First-principles data

At the RPBE ΔSCF on r²SCAN+rVV10 geometries level, a surface Al atom (bonded to 6 Ru and 2 Al, and to N and Si of the adsorbate; 0.2 Å above the adsorbate-free surface's top heavy atom) beside reacted SiH2(NMe2)2 (split into C4H12N2Si (on Al and Ru) and 2 × H (on Ru)) on bare RuAl (110) substrate (surface concentration Γ = 1.00 nm⁻²) (remark: its lab check passed, but had no case like this; other products may be lower) shows an Al 2p3/2 chemical shift referenced to the substrate's own Al 2p3/2 line of 0.62 eV. At the rev-vdW-DF2//r²SCAN+rVV10 level, the F-terminated α-cristobalite SiO2(101) surface (4.9 F/nm²) after adsorption of 1.2 HF molecules per nm² (lateral cell area of 1.63 nm²) (remark: a rebuilt layer, which a real surface needn't reach) shows a change in vacuum level on surface modification, aligned to the potential in the slab interior of -0.22 eV.